Calculated properties

Al substituting for Co (next to 6 Co, 1 Ga and 6 Ge) in Co4GaGe3 (R3) (1 in 16) was studied in DFT (PBEsol), where its density of states within about 0.4 eV of the Fermi energy equals 0.581 states/eV per atom, its total spin magnetic moment of the cell equals 0.000 μ_B and its maximum local spin moment equals 0.000 μ_B.